Computed values

otherwise H-covered Si(001)-2×1, reaction SiH2Cl* + H* → SiH2* + HCl(g) (elimination from an adsorbed fragment; the group's Cl leaves with the other site's H, and its Si atom bonds to that site) at the two atoms of one dimer (Si-SiH2Cl and Si-H), 2.36 nm² cell by rev-vdW-DF2//r2SCAN+rVV10 (remark: not checked against measurements) -> Ea from the start of the path 2.46 eV, reverse barrier height with respect to the products in their adsorbed state 0.61 eV
methylated amorphous SiO2 with 2.8 Si-CH3/nm² and 1.4 OH/nm² (model of SiOCH), reaction O-H* + MoO2Br2 → O-MoO2Br* + HBr, 1.45 nm² cell by r2SCAN+rVV10 (remark: this method missed its lab check on barriers; one patch of a glass that a learned potential made; the slab may have a lower form) -> activation energy Ea referenced to the adsorbed state 0.87 eV, transition-state level, with the zero of energy at the separated reactants 0.17 eV